Formula  Space group  System  Theory  Nearest-neighbour distance of P in the bulk, charge state +2 [Å]  Löwdin atomic charge on P in the bulk (q = +2) [e]
boron arsenide  F-43m  P_B at the As core of the 90° Shockley partial dislocation, Burgers vector 1/6⟨112⟩, line along ⟨110⟩, glide plane (111), core structure: glide set, with the double-period reconstruction, one defect per 13.5 Å of line  r²SCAN  2.29  0.20